Calculated properties

AgRhRu₂ (space group P3m1); SCAN; volume per atom: 14 Å^3/atom
ordered Ge₀.₂₅Si₀.₇₅ (space group Pmn2₁), (010) plane strained biaxially by -1.5%; Tersoff (force field); volume per atom: 20 Å^3/atom
GeMoSi₃V (space group Amm2); PET-OMat-S (machine-learned potential); volume per atom: 14 Å^3/atom
MgPb (space group Pmma), +1.5% biaxial strain in the (001) plane; PBE; volume per atom: 27 Å^3/atom